First-principles data

Q: What does r²SCAN on r²SCAN+rVV10 geometries give for a surface Si atom (bonded to 4 O, and to O of the adsorbate; 1.5 Å below the adsorbate-free surface's top heavy atom) beside intact adsorbed SiMe3(OEt) on dehydrated amorphous SiO2 with strained, exposed Si sites and 1.4 free OH/nm² (adsorbate coverage of 0.69 per nm²) (remark: one small patch, and a learned potential made the glass; the surface is metastable, as it has a lower form)?
A: The ground-state Bader charge of Si is 3.23 e and the atoms-in-molecules (AIM) charge on Si with the core vacancy present and its charge counted is 3.35 e.